DFT results

Within transition-state theory on optB88-vdW//r2SCAN+rVV10, the reaction Si-H* + Si2H6 → Si-SiH3* + SiH4 on Si(100)-(2×1) with two H per dimer, one on each dimer atom (10 Pa gas pressure, 1.18 nm² cell) (remark: r2SCAN+rVV10 missed its lab check on sticking probabilities) is found to have a log10 of the net rate per site in s⁻¹ at 150 °C, ignoring competing reactions of -20.8, a log10 of the net rate per site in s⁻¹ at 250 °C, ignoring competing reactions of -16.6, a log10 of the net rate per site in s⁻¹ at 350 °C, ignoring competing reactions of -13.8 and a log10 of the net rate per site in s⁻¹ at 450 °C, ignoring competing reactions of -11.7.
Within r2SCAN+rVV10, hexafluoroacetylacetone (enol) adsorbed on bare amorphous InGaZnO4 (undissociated, 0.86 molecules/nm²) (remark: one small patch, and a learned potential made the glass; at best metastable, as a reacted form is lower in r2SCAN+rVV10; a bond of the surface opens) is found to have a net QTAIM charge of the adsorbate of -0.17 e and an adsorption-induced change in vacuum level, ΔE$_{vac}$ of 0.04 eV.
Within transition-state theory on HSE06-D3(BJ)//r2SCAN+rVV10, the reaction O-H* + MoO2Br2 → O-MoO2Br* + HBr on a-HfO$_{2}$ slab with 6.7 surface OH per nm² (10 Pa gas pressure, 1.19 nm² cell) (remark: r2SCAN+rVV10 missed its lab check on sticking probabilities; one patch of a glass that a learned potential made; with estimated vibrations) is found to have a log10 of the net rate per site in s⁻¹ at 150 °C, ignoring competing reactions of 3.9, a log10 of the net rate per site in s⁻¹ at 250 °C, ignoring competing reactions of 4.1, a log10 of the net rate per site in s⁻¹ at 350 °C, ignoring competing reactions of 4.1 and a log10 of the net rate per site in s⁻¹ at 450 °C, ignoring competing reactions of 4.1.
A full inhibitor layer of 1,2,4-triazole (bound by triazole → C2H3N3*) on W(110) (clean surface) (1.48 nm² periodic slab, molecular surface concentration 2.7 nm⁻²) was studied in rev-vdW-DF2//r2SCAN+rVV10 (remark: r2SCAN+rVV10 missed its lab check on layers' densities and losses; sensitive to the site), where its average energy change of the reaction per molecule equals -4.52 eV and its ΔE$_{rxn}$ for re-adsorbing the most weakly bound molecule equals -4.18 eV.